Computed values

Calculations on Ti3Re2Ag [P4/mmm] with r2SCAN+rVV10 yield a bulk modulus B of 178 GPa.
Calculations on Ba4PtO6 [R-3c] with DFT-r2SCAN yield a bulk modulus B of 86 GPa.
With DFT-r2SCAN, we obtain for MgHf2Ni9 [R-3m] a bulk modulus B of 178 GPa.
With r2SCAN+rVV10, we obtain for IrIn3 [P42/mnm] a bulk modulus B of 102 GPa.
With DFT-r2SCAN, we obtain for Zr5Sn3S [P63/mcm] a bulk modulus B of 121 GPa.
Calculations on Ag2MgO4 [I41/amd] with r2SCAN+U+rVV10 yield a bulk modulus B of 85 GPa.
With DFT-r2SCAN, we obtain for CaZn7O8 [P3m1] a bulk modulus B of 136 GPa.
With r2SCAN+rVV10, we obtain for LiAgGa2Te4 [I-4] a bulk modulus B of 39 GPa.